Calculated properties

cubic Y2O3 (space group Ia-3), H interstitial defect paired with Si substituting for Y, S = 1/2 center of charge +1 and roughly C1 symmetry, on the Y site coordinated by 6 O at 2.28 Å on average
functional: DD-PBE0 on HSE06 geometries
remark: this charge is never the stable one
total spin population on the H atoms: 0.25 electrons
total spin population on the O atoms: 0.36 electrons
total spin population on the Si atoms: 0.38 electrons
total spin population on the Y atoms: 0.02 electrons

MgO, H interstitial defect paired with N substituting for O, charge state -1, total spin 1/2, point group approx. Cs
functional: r2SCAN on HSE06 geometries
remark: this charge is never the stable one
total spin population on the H atoms: 0.49 electrons
total spin population on the Mg atoms: 0.03 electrons
total spin population on the N atoms: 0.00 electrons
total spin population on the O atoms: 0.48 electrons

zircon (ZrSiO4), H interstitial defect paired with a vacancy on the O sublattice, charge state 0, total spin 1/2, point group approx. Cs
functional: PBEsol on HSE06 geometries
remark: this charge is never the stable one
total spin population on the H atoms: 0.14 electrons
total spin population on the O atoms: 0.19 electrons
total spin population on the Si atoms: 0.06 electrons
total spin population on the Zr atoms: 0.61 electrons

ordered Hf0.5Zr0.5O2 (space group Pc), H interstitial defect paired with Ti substituting for Hf, polar orthorhombic, layer-by-layer Hf/Zr ordering on (001), defect charge 0, total spin 1/2, defect point group ≈ C1
functional: r2SCAN on HSE06 geometries
total spin population on the H atoms: 0.01 electrons
total spin population on the Hf atoms: 0.01 electrons
total spin population on the O atoms: 0.07 electrons
total spin population on the Ti atoms: 0.88 electrons
total spin population on the Zr atoms: 0.03 electrons